crystal & symmetry & case & functional & remark & D(E) averaged from about 0.4 eV below to about 0.4 eV above EF [states/eV per atom] \\
\hline
Cl6CsTc & R-3m & rubidium substituting for cesium, 1 out of 4 & optPBE-vdW & doubtful: the average over energy may be far from the value at the Fermi level itself, and can even change the other way & 0.903 \\
orthorhombic PtSi & Pnma & palladium substituting for silicon, 1 out of 16 & LDA & - & 0.228 \\
C4GaTi8 & I4/m & zirconium substituting for titanium (site 2 of 2), 4.17% Zr doping & HSEsol & - & 0.392 \\
Ba2CuHgO4 & P4/mmm & neutral mercury-on-barium antisite, supercell of 32 atoms & vdW-DF-cx & - & 0.108 \\
Ca2LaSe3 & P-3m1 & bromine substituting for selenium (next to 3 Ca and 3 La), 1 out of 12 & r2SCAN & - & 0.307 \\
GeIr4Pb3 & Pmm2 & - & PBEsol & - & 0.419 \\
Rh4ScZnZr2 & R-3m & mercury substituting for zinc, 1 out of 4 & r²SCAN+rVV10+SOC & - & 0.535 \\
La3RhAg2In3 & P31m & neutral La vacancy, 27-atom cell & HSE06 & - & 0.683 \\
Ti10CuSb5 & C2 & neutral Cu-on-Ti antisite (6-fold site), 32-atom cell & PBEsol & - & 0.968 \\
Cu8TeSe3S4 & P1 & - & WC & - & 0.222 \\
VCu2 & Cmcm & - & vdW-DF2 & - & 0.889 \\
CCr3N & Cmcm & - & PBEsol & - & 0.856 \\